First-principles data

Crystal, Case, Method, Remark, Result
"hydroxylated α-Al2O3(0001), with 15.3 bridging OH per nm²", "Cl atom (bonded to Zn; accepting an H bond from O; one of 2 alike) of intact adsorbed ZnCl2, coverage 0.73 per nm²", HSE06 ΔSCF on r2SCAN+rVV10 geometries, "its lab check passed, but had no case like this", chlorine 2p3/2 ionisation energy referred to the adsorbate-free surface's vacuum level after calibration against a single measured line 202.42 eV
Al(N(CH3)2)2(CH3COCHCOCH3) surface species on the Al/Ir-terminated (110) facet of IrAl, acac: acetylacetonate, rev-vdW-DF2, -, maximum C–O bond distance in the adsorbate 1.48 Å; maximum Al–N bond distance in the adsorbate 1.89 Å; maximum C–N bond distance in the adsorbate 1.49 Å
the reaction NiCp(NO)(g) + Si2H6(g) → NiSi2(s) + 2 C2H2(g) + CO(g) + 2 H2(g) + NH3(g), -, optB88-vdW//rev-vdW-DF2, "this method missed its lab check, putting depositions too far uphill", "ΔE_elec of reaction 1.12 eV; free energy of reaction, ΔG_r, at 200 °C and a partial pressure of 1 bar for each gas -1.65 eV; free energy of reaction, ΔG_r, at 300 °C and a partial pressure of 1 bar for each gas -2.19 eV; free energy of reaction, ΔG_r, at 400 °C and a partial pressure of 1 bar for each gas -2.74 eV"
"fluorinated bixbyite In2O3(111), with 3.4 F per nm²", "ligand transfer F* + AlCl(CH3)2 → CH3* + AlFCl(CH3), which hands CH3 to a top In atom (originally bonded to 3 O and 3 F), 1.78 nm² cell", transition-state theory on r2SCAN+rVV10, this method missed its lab check on barriers; a higher saddle may lie on the way; the barrier may be largely the molecule's release from another site; the products lie above the transition state, log10 of the first-order rate constant in s⁻¹ for reaction of the adsorbed reactant at 150 °C -8.5; log10 of the first-order rate constant in s⁻¹ for reaction of the adsorbed reactant at 250 °C -4.6; log10 of the first-order rate constant in s⁻¹ for reaction of the adsorbed reactant at 350 °C -1.8
clean Mo(110), "MoCl5 adsorbed on a full inhibitor layer of pyridine (bound by pyridine → C5H4N* + ½ H2; 4.6 per nm²), less one molecule per cell,, 1.54 nm² supercell, gas pressure 10 Pa", transition-state theory on optB88-vdW//r2SCAN+rVV10, "not checked against measurements; the adsorbed precursor is ionized, so this holds only at about one per cell; with estimated vibrations", "lg θ_eq for molecular adsorption at 400 °C, with no reactions considered 0.0"
gaseous Ga(CH2SiMe3)Cl2, name: dichloro(trimethylsilylmethyl)gallium, ωB97X-D3(BJ), -, energy of zero-point vibrations 3.853 eV
4-layer WS2 with AbA BaB AcA CaC stacking, "atomic planes listed from the bottom, A/B/C for anions and a/b/c for cations", HSE06 on r2SCAN+rVV10 geometries, not checked against measurements, energy of the valence band top at the Gamma point measured from the vacuum level above -5.581 eV; share of the VBM partial charge density in layer 1 from the bottom 7 %; share of the VBM partial charge density in layer 2 from the bottom 34 %; share of the VBM partial charge density in layer 3 from the bottom 45 %; share of the VBM partial charge density in layer 4 from the bottom 13 %; E_CBM(K) − E_vac (top side) -3.854 eV
an N dangling bond (backed by two Si) near the interface of Si3N4 on the polar faces of GaN, "5.5 Å into the amorphous Si3N4 from interface 1, the Ga face, (0001), of GaN against Si3N4, total charge 0, reaction: N• + H2 → N-H + H", HSE, one path at one site in one model; an end point may not be fully relaxed; the path dips below its end; not checked against measurements, ΔE_FS vs. DB⁰ + H2(g) 0.01 eV
Ru, "monocrystalline, zero surface specularity, mean over crystallographic orientations", r2SCAN with spin–orbit coupling + a Boltzmann size-effect model, not checked against measurements, "ρ(295 K) of a square wire, w = h = 5 nm 16.4 μΩ-cm; ρ(295 K) of a square wire, w = h = 10 nm 11.5 μΩ-cm; ρ(295 K) of a square wire, w = h = 20 nm 8.98 μΩ-cm; ρ(295 K) of a square wire, w = h = 50 nm 7.52 μΩ-cm"
"aqueous cleavage of the Zn-O bond of Zn(OH)(H2O)2-OSn(OH)3 (a cluster model of an oxide of In, Ga, Zn or Sn, such as IGZO or ITO) by H2O2 (keeping its O-O bond)", "microsolvated by 3 additional H2O, etchant at 1 M, associative route (new group binds the metal first), not the lowest identified", LC-ωPBE-D3(BJ)/SMD//B3LYP-D4, "this method missed its lab check; rough, as a constrained structure stands in for a saddle; the metal has fewer neighbors than in many solids, so may react far more easily than its film; the metal may hold too few waters; ωB97M-V's barriers on metals are below measured ones; forms with a further bridge, which can be much lower, were left out", largest free energy barrier at 25 °C measured from the reactants or any preceding minimum 28.8 kJ mol⁻¹
"missing O atom with 2 H atoms added, near the boundary of amorphous HfO2 on amorphous In2O3", at a depth of 0.0 Å in amorphous HfO2 from interface 1, HSE, one site in one model; one charge is only metastable; the glass itself may hold the carrier; the passivant doesn't stay bonded at the defect; a nearby site is lower; a lower state of another sort isn't counted; its depth differs with its charge; this method missed its lab check, "E(+4/+2) − E_V, with E_V of amorphous In2O3 2.46 eV"
gas-phase dissociation SiMe2(OH) → SiMe2 + OH, -, B2GP-PLYP-D3(BJ)//ωB97X-D3(BJ), not checked against measurements, ΔE_diss(0 K) 4.35 eV